| Compound | Space group | System | Method | Remark | Site energy (0.9 Å from the fault's middle towards the anion face, in cubic stacking) [eV] | Site energy (1.6 Å from the fault's middle towards the cation face, in hexagonal stacking) [eV] |
|---|---|---|---|---|---|---|
| SiC | P63mc | Al on Si's site at the triple Shockley stacking fault (5,3) on (0001), 4H polytype, Zhdanov numbers counted towards the Si face, charge -1, relative to its hexagonal site in the bulk on the polar fault's lower-energy side | HSE06 on r²SCAN geometries (VASP) | not checked against measurements; uncertain by about 0.01 eV from the potential step across the fault | 0.134 | 0.065 |